Task: estimate the r2SCAN meta-GGA result for C14 zirconium dialuminide [P6₃/mmc].
Answer: lowest principal value of ρe-ph at 300 K from the r2SCAN functional 28.02 uOhm cm, resistivity anisotropy ρ_max/ρ_min (r2SCAN) 1.45, r2SCAN electron-phonon resistivity at 77 K in the Ziman approximation 3.73 uOhm cm, temperature coefficient of the phonon-limited resistivity at 300 K in r2SCAN 0.39 % per K, electron mean free time in the Drude model at 300 K 31.6 fs and unscreened plasma frequency ωp from the r²SCAN functional 2.09 eV

Task: estimate the r2SCAN meta-GGA result for CsBiO2 [P4mm].
Answer: magnetic moment 0.00 Bohr magnetons per atom